Calculated properties

* beta-Ga2O3, chlorine–sulfur defect pair (Cl(O)–S(O)): HSE06 hybrid DFT (remark: shallow levels aren't counted) most negative stable charge state 1 e
* monoclinic HfO2 (space group P2_1/c), fluorine–strontium defect pair (F(O)–Sr(Hf)): HSE06 hybrid DFT (remark: shallow levels aren't counted) most negative stable charge state -1 e
* α-quartz O2Si, boron–hydrogen defect pair (B(Si)–H(i)): HSE06 hybrid DFT (remark: B_Si–H_i(-2) is lower with its parts further apart; the host may rearrange around B_Si–H_i(-2); shallow levels aren't counted) most negative stable charge state -2 e